- amorphous multicomponent oxide with In, Ga and Zn cations in a mole ratio of 2:3:1, O atom (bonded to 1 In, 1 Ga and 1 Zn; 3.01 Å from the defect) at an O vacancy with one H 2.5 Å away (charge -1; as H on metal; the missing O was bonded to 2 In, 1 Ga and 1 Zn; the metals nearest to the vacant site are In at 1.6 Å, Ga at 1.7 Å, Zn at 2.3 Å, In at 2.6 Å and In at 3.5 Å): HSE06 on r²SCAN geometries (remark: such values missed their lab check; a learned potential made the glass; metals trap two of the electrons, and in HSE06 such forms are almost never as stable as charge +1) ¹⁷O quadrupole coupling C_Q (eQV_zz/h) 5.60 MHz
- non-crystalline Ga-Zn oxide of metal composition Ga:Zn = 5:1, O atom (bonded to 2 Ga and 1 Zn; 2.53 Å from the defect) at interstitial H (charge +1; as a hydroxyl; nearest metals Ga at 2.3 Å, Zn at 2.3 Å, Ga at 2.6 Å, Ga at 2.7 Å and Ga at 2.8 Å): LAK on r²SCAN geometries (remark: such values missed their lab check; a learned potential made the glass; includes a lasting rearrangement of the glass) ¹⁷O quadrupole coupling C_Q (eQV_zz/h) 5.41 MHz
- amorphous Ga₂O₃, O atom (bonded to 3 Ga; 3.33 Å from the defect) (the lower in coupling of 2 such) at an O vacancy (charge +2; the missing O was bonded to 3 Ga; nearest metals Ga at 1.7 Å, Ga at 2.0 Å, Ga at 2.8 Å, Ga at 3.3 Å and Ga at 3.3 Å): HSE06 on r²SCAN geometries (remark: such values missed their lab check; a learned potential made the glass; includes a lasting rearrangement of the glass) ¹⁷O quadrupole coupling C_Q (eQV_zz/h) 6.72 MHz
- non-crystalline In-Zn oxide of metal composition In:Zn = 2:1, O atom (of a hydroxyl; neighbours Zn at 2.12 Å (which has 4 O), In at 2.17 Å (6 O), In at 2.30 Å (6 O); H at 0.979 Å; 0.98 Å from the defect) at interstitial H (charge -1; as a hydroxyl; nearest metals Zn at 2.5 Å, In at 2.5 Å, Zn at 2.5 Å, In at 2.9 Å and Zn at 3.1 Å): LAK on r²SCAN geometries (remark: such values missed their lab check; a learned potential made the glass; it may ionize in a larger cell; metals trap two of the electrons, and in HSE06 such forms are almost never as stable as charge +1) ¹⁷O quadrupole coupling C_Q (eQV_zz/h) -5.61 MHz, quadrupolar asymmetry parameter ηQ 0.60
- amorphous In-Ga-Zn oxide (In:Ga:Zn = 1:2:1), O atom (bonded to 1 In, 1 Ga and 1 Zn; 1.65 Å from the defect) at interstitial H (charge +1; as a hydroxyl; nearest metals Ga at 2.4 Å, Ga at 2.4 Å, Zn at 2.6 Å, Zn at 2.7 Å and In at 2.8 Å): HSE06 on r²SCAN geometries (remark: such values missed their lab check; a learned potential made the glass) ¹⁷O quadrupole coupling C_Q (eQV_zz/h) 3.71 MHz
- amorphous In-Ga oxide (In:Ga = 1:5), O atom (bonded to 1 In and 2 Ga at 1.83 to 2.09 Å), defect-free, quenched sample 6: HSE06 on r²SCAN geometries (remark: such values missed their lab check; a learned potential made the glass) ¹⁷O quadrupole coupling C_Q (eQV_zz/h) 5.49 MHz
- non-crystalline Ga-Zn oxide of metal composition Ga:Zn = 2:1, O atom (neighbours Ga at 1.82 Å (which has 4 O), Zn at 1.87 Å (4 O), Zn at 2.02 Å (4 O); 3.33 Å from the defect) at an O vacancy holding one H (charge -1; as H on metal; the missing O was bonded to 3 Ga; nearest metals Ga at 1.2 Å, Ga at 1.8 Å, Ga at 2.8 Å, Ga at 2.9 Å and Zn at 3.5 Å): r²SCAN (remark: such values missed their lab check; a learned potential made the glass; metals trap two of the electrons) ¹⁷O quadrupole coupling C_Q (eQV_zz/h) 5.17 MHz, quadrupolar asymmetry parameter ηQ 0.62
- amorphous multicomponent oxide with In, Ga and Zn cations in a mole ratio of 3:2:1, O atom (of a hydroxyl; neighbours Ga at 1.90 Å (which has 5 O), Zn at 1.95 Å (4 O), In at 2.65 Å (6 O); H at 1.002 Å; 1.0 Å from the defect) at interstitial H (charge -1; as a hydroxyl; nearest metals Ga at 2.4 Å, Ga at 2.5 Å, Zn at 2.5 Å, In at 2.7 Å and In at 2.7 Å): HSE06 on r²SCAN geometries (remark: such values missed their lab check; a learned potential made the glass; it may ionize in a larger cell; metals trap two of the electrons, and in HSE06 such forms are almost never as stable as charge +1) ¹⁷O quadrupole coupling C_Q (eQV_zz/h) 4.29 MHz, quadrupolar asymmetry parameter ηQ 0.49
- non-crystalline In-Ga oxide of metal composition In:Ga = 2:1, O atom (bonded to 3 In at 2.02 to 2.15 Å), defect-free, quenched sample 5: r²SCAN (remark: such values missed their lab check; a learned potential made the glass) ¹⁷O quadrupole coupling C_Q (eQV_zz/h) 5.04 MHz, quadrupolar asymmetry parameter ηQ 0.25
- amorphous multicomponent oxide with In, Ga and Zn cations in a mole ratio of 3:1:1, O atom (bonded to 2 In, 1 Ga and 1 Zn; 3.38 Å from the defect) at an O vacancy with one H 2.1 Å away (charge -1; as H on metal; the missing O was bonded to 1 In and 3 Zn; the metals nearest to the vacant site are Zn at 1.6 Å, Zn at 1.9 Å, In at 2.0 Å, Zn at 2.7 Å and Zn at 3.3 Å): LAK on r²SCAN geometries (remark: such values missed their lab check; a learned potential made the glass; it may ionize in a larger cell; metals trap two of the electrons, and in HSE06 such forms are almost never as stable as charge +1) ¹⁷O quadrupole coupling C_Q (eQV_zz/h) -2.18 MHz
- a-InGaZnO₄ (low density, 4.75 g/cc), O atom (bonded to 1 In and 2 Ga; 3.71 Å from the defect) at an O vacancy holding two H (charge 0; as two H on metals; the missing O was bonded to 2 In, 1 Ga and 1 Zn; nearest metals In at 2.0 Å, Ga at 2.3 Å, Zn at 2.6 Å, In at 2.6 Å and Zn at 3.5 Å): HSE06 on r²SCAN geometries (remark: such values missed their lab check; a learned potential made the glass; includes a lasting rearrangement of the glass) ¹⁷O quadrupole coupling C_Q (eQV_zz/h) 5.08 MHz
- amorphous In-Ga-Zn oxide (In:Ga:Zn = 1:4:1), O atom (bonded to 3 Ga; 2.89 Å from the defect) at interstitial H (charge -1; as a hydroxyl; nearest metals Zn at 2.4 Å, Ga at 2.4 Å, Ga at 2.4 Å, Ga at 2.5 Å and Ga at 2.7 Å): r²SCAN (remark: such values missed their lab check; a learned potential made the glass; metals trap two of the electrons, and in HSE06 such forms are almost never as stable as charge +1; includes a lasting rearrangement of the glass) ¹⁷O quadrupole coupling C_Q (eQV_zz/h) 5.40 MHz, quadrupolar asymmetry parameter ηQ 0.76
- amorphous In-Zn oxide (In:Zn = 1:1), O atom (bonded to 3 In; 3.22 Å from the defect) at an O vacancy holding one H (charge +1; as H on metal; the missing O was bonded to 3 In and 1 Zn; nearest metals Zn at 1.8 Å, In at 2.2 Å, In at 2.3 Å, In at 2.8 Å and In at 2.9 Å): LAK on r²SCAN geometries (remark: such values missed their lab check; a learned potential made the glass) ¹⁷O quadrupole coupling C_Q (eQV_zz/h) 4.05 MHz
- amorphous multicomponent oxide with In, Ga and Zn cations in a mole ratio of 1:1:2, O atom (bonded to 1 In, 1 Ga and 2 Zn; 3.27 Å from the defect) at an O vacancy (charge 0; the missing O was bonded to 1 Ga and 2 Zn; nearest metals Zn at 1.6 Å, Ga at 1.6 Å, Zn at 2.1 Å, Zn at 3.3 Å and Ga at 3.3 Å): LAK on r²SCAN geometries (remark: such values missed their lab check; a learned potential made the glass; includes a lasting rearrangement of the glass) ¹⁷O quadrupole coupling C_Q (eQV_zz/h) -2.25 MHz
- amorphous multicomponent oxide with In, Ga and Zn cations in a mole ratio of 1:3:2, O atom (bonded to 2 Ga and 1 Zn at 1.81 to 2.01 Å), defect-free, quenched sample 6: r²SCAN (remark: such values missed their lab check; a learned potential made the glass) ¹⁷O quadrupole coupling C_Q (eQV_zz/h) 6.20 MHz, quadrupolar asymmetry parameter ηQ 0.50
- amorphous multicomponent oxide with In, Ga and Zn cations in a mole ratio of 5:1:3, O atom (bonded to 3 In and 1 Zn; 2.70 Å from the defect) at an O vacancy holding one H (charge -1; as H on metal; the missing O was bonded to 4 In; nearest metals In at 1.7 Å, In at 1.8 Å, In at 2.2 Å, In at 2.4 Å and Zn at 3.2 Å): LAK on r²SCAN geometries (remark: such values missed their lab check; a learned potential made the glass; it may ionize in a larger cell; metals trap two of the electrons, and in HSE06 such forms are almost never as stable as charge +1; the sign means little, as η is near 1) ¹⁷O quadrupole coupling C_Q (eQV_zz/h) -3.33 MHz